Calculated properties

When the etch step (*O)SiF3 + HCOOH(g) → *OH + SiF3(OCHO)(g) (HCOOH breaking the last Si-O back bond; once the site has reacted with 2 HF) on amorphous SiO₂ with a surface OH concentration of 4.1 × 10¹⁴ cm⁻² (initial d(Si-F) = 1.56, 1.57, 1.57 Å and d(Si-O) = 1.60 Å at the reacting Si, 1.60 Å bond broken, cell area 1.45 nm²) is calculated with r²SCAN+rVV10 (remark: one patch of a glass that a learned potential made; one site of one small amorphous model; the saddle covers only a later part of the step; the surface is metastable, as it has a lower form; so low a frequency is only rough), the lower bound on the transition state's imaginary frequency is 45 cm-1.